[rev-vdW-DF2] the reaction SiBrI2* → SiI2* + Br* on Si-terminated tetragonal MoSi2(112) (remark: the surface itself rearranges): Br-Si distance in the transition state (breaking bond) = 2.58 Å, magnitude of the transition state's imaginary frequency (rigid slab) = 24 cm-1, net Bader charge on the adsorbate in the transition state = -0.41 e, zero-point correction to the forward barrier = -0.02 eV